Simulation summary

amorphous ternary oxide containing indium and zinc in a mole ratio of 1 to 2, O atom (neighbours Zn at 2.07 Å (which has 3 O), Zn at 2.07 Å (4 O), Zn at 2.11 Å (5 O), Zn at 2.13 Å (5 O), Zn at 2.32 Å (5 O); 2.67 Å from the defect) at an O vacancy (charge 0; the missing O was bonded to 4 Zn; nearest metals Zn at 1.4 Å, Zn at 1.6 Å, Zn at 1.7 Å, Zn at 2.3 Å and Zn at 3.1 Å)
functional: HSE06 on r²SCAN geometries
remark: such values missed their lab check; a learned potential made the glass
NQCC C_Q for ¹⁷O: -2.31 MHz
EFG tensor asymmetry: 0.77

zircon-type HfSiO₄, boron–boron complex (B_Si–B_Si), charge -1, spin 1/2, about C1 symmetry, nucleus: Hf with 8 O at 2.08 to 2.37 Å, 2.32 Å from the atom with the most spin
functional: DD-PBE0 on HSE06 geometries
remark: this charge is never the stable one; the isotropic part lacks core polarization
¹⁷⁷Hf isotropic hyperfine parameter a_iso: -11.9 MHz
¹⁷⁷Hf dipolar HFC A_dip (A∥ = A_iso + 2A_dip): -0.54 MHz

the gas-phase protolysis Nb(NH2)3Cl2 + NH3 → Nb(NH2)4Cl + HCl
functional: collision-limit rate theory on r²SCAN-D4//ωB97X-D3(BJ)
remark: the same calculation in ωB97M-V missed its lab check on rates; no saddle was found, and the real rate may be far lower; a second search found a slower path, over a saddle
common logarithm of an upper bound on the second-order rate coefficient in cm³ molecule⁻¹ s⁻¹ at 100 °C in the infinite-pressure limit: -19.8
common logarithm of an upper bound on the second-order rate coefficient in cm³ molecule⁻¹ s⁻¹ at 200 °C in the infinite-pressure limit: -17.6
common logarithm of an upper bound on the second-order rate coefficient in cm³ molecule⁻¹ s⁻¹ at 300 °C in the infinite-pressure limit: -16.2
common logarithm of an upper bound on the second-order rate coefficient in cm³ molecule⁻¹ s⁻¹ at 400 °C in the infinite-pressure limit: -15.2

hydroxylated HfO₂(-111) of the monoclinic phase, with 2.3 terminal and 2.3 bridging OH groups per nm², reaction O-SiH3* + H2O → O-SiH2(OH)* + H2 (co-reactant's ligand exchange; following O-H* + SiH3(NiPr2) → O-SiH3* + HNiPr2; the grafted Si is bonded to two O of the surface), periodic cell with a 1.31 nm² cross section
functional: HSE06-D3(BJ)//r²SCAN+rVV10
remark: not checked against measurements
reactant adsorption energy (negative if bound): -1.32 eV
net energy change from isolated reactants to isolated products: -1.52 eV

GaP, oxygen–vacancy complex (O_P–V_Ga), charge -1, spin 1/2, about C1 symmetry, nucleus: Ga with 4 P at 2.34 to 2.38 Å, 2.34 Å from the atom with the most spin
functional: r²SCAN on HSE06 geometries
remark: the isotropic part lacks core polarization; in a test radical the isotropic part was over 25% off the all-electron value
isotropic hyperfine parameter a(⁶⁹Ga): -36.5 MHz
anisotropic part (A∥ − a_iso)/2 of the ⁶⁹Ga hyperfine interaction: 0.96 MHz

clean Mo(110) surface, surface Mo atom (bonded to 10 Mo, and to 2 C and O of the adsorbate; 0.1 Å above the adsorbate-free surface's top heavy atom) beside intact adsorbed Ru(acac)3, surface concentration Γ = 0.65 nm⁻²
functional: r²SCAN+rVV10
remark: partly dissociated, with a bond stretched by over 18%; at best metastable, as a reacted form is lower
shortest Mo–Mo bond length: 2.57 Å
longest Mo-Mo bond distance: 3.37 Å
shortest Mo–C_ads bond distance: 2.12 Å
longest Mo–C bond length to the adsorbate: 2.48 Å
substrate–adsorbate bond distance d(Mo–O): 2.14 Å

sapphire (Al₂O₃), lanthanum–magnesium complex (La_Al–Mg_Al), charge -1, atom: O with 2 Al at 1.78 to 1.89 Å, 1 Mg at 2.00 Å and 1 La at 2.12 Å, 2.0 Å from the defect
functional: PBEsol ΔSCF on r²SCAN geometries
remark: such values missed their lab check
O 1s binding energy shift with respect to the pristine bulk: -1.36 eV

inverse spinel Zn₂SnO₄ (space group P4₁22), molybdenum substituting for zinc (Mo_Zn), 4a site, CN = 6 (O), d_avg = 2.13 Å
functional: r²SCAN with HSE06 band edges
remark: a lower state may be missing; an unsure finite-size correction
no-phonon line energy for electron trapping by the defect in charge state +3: 1.70 eV
Franck–Condon shift for electron capture at charge +3: 0.83 eV
mean phonon energy ħω for electron capture at q = +3: 69 meV
HR factor S, lower limit (e⁻ capture, charge state +3): 12.1
classical barrier for nonradiative electron capture in the +3 charge state: 0.23 eV
free-to-bound emission linewidth at room temperature (electron capture in charge state +3): 0.60 eV

W(CO)₆ precursor or reactant on an unpassivated β-Si₃N₄(0001) surface, associative (non-dissociative) adsorption at 0.67 nm⁻²
functional: r²SCAN+rVV10
remark: the surface is metastable, as it has a lower form
substrate deformation energy E_def,sub: 3.68 eV
molecular deformation energy on adsorption: 10.34 eV
interaction energy between the distorted adsorbate and distorted surface: -19.45 eV
nonlocal correlation contribution to the adsorption energy (dispersion): -0.73 eV

NbN (space group P-6m2), interstitial oxygen (Oᵢ) diffusion
functional: PBEsol on rescaled r²SCAN geometries
remark: not checked against measurements; a lower path may have been missed
activation energy for migration along [001] neglecting zero-point energy: 2.85 eV
activation energy for migration parallel to [001] including r2SCAN zero-point energy: 2.80 eV

amorphous form of Ga₂O₃, O atom (bonded to 3 Ga; 2.92 Å from the defect) at an O vacancy (charge 0; the missing O was bonded to 4 Ga; nearest metals Ga at 2.0 Å, Ga at 2.1 Å, Ga at 2.3 Å, Ga at 2.3 Å and Ga at 3.1 Å)
functional: DFT (r2SCAN)
remark: such values missed their lab check; a learned potential made the glass
NQCC C_Q for ¹⁷O: 5.83 MHz
EFG tensor asymmetry: 0.30

amorphous ternary oxide containing indium and gallium in a mole ratio of 2 to 1, O atom (bonded to 2 In and 1 Ga; 2.66 Å from the defect) at interstitial H (charge -1; as H on metal; nearest metals In at 1.9 Å, In at 1.9 Å, Ga at 2.6 Å, In at 3.2 Å and Ga at 3.3 Å)
functional: LAK on r²SCAN geometries
remark: such values missed their lab check; a learned potential made the glass; usually not the lowest form at this charge; includes a lasting rearrangement of the glass
NQCC C_Q for ¹⁷O: 5.10 MHz

a Si vacancy near the interface of pseudomorphic Ge on Si(001), 7.5 Å into the Si from interface 1, at a site bonded to 4 Si
functional: DFT (r2SCAN)
remark: one site in one model; one charge is only metastable; the same calculation in HSE06 missed its lab check
(0/-1) charge transition level above the Ge VBM: -0.36 eV
(-1/-2) charge transition level above the Ge VBM: -0.27 eV

gaseous Sc(NH2)(OEt)2⁺, doublet, cation of: amidodiethoxoscandium
functional: ωB97X-D3(BJ)
ZPE correction: 4.486 eV

amorphous ternary oxide containing gallium and zinc in a mole ratio of 2 to 1, O atom (bonded to 3 Ga; 2.43 Å from the defect) at an O vacancy holding two H (charge +2; as one H on metal and a hydroxyl; the missing O was bonded to 2 Ga and 2 Zn; nearest metals Ga at 1.9 Å, Zn at 1.9 Å, Ga at 2.4 Å, Zn at 2.5 Å and Zn at 3.3 Å)
functional: HSE06 on r²SCAN geometries
remark: such values missed their lab check; a learned potential made the glass
NQCC C_Q for ¹⁷O: 4.96 MHz

tellurium-doped InSb (F-43m) with a dopant concentration of 2.3×10²⁰ atoms/cm³ (1.56% of the antimony replaced), periodically arranged neutral impurities, cell dimensions from r2SCAN+rVV10 for the undoped crystal, no spin-orbit interaction
functional: LAK on r²SCAN geometries
remark: not checked against measurements; the sampled k-points may miss some valleys
penetration of the Fermi level into the conduction band: 0.766 eV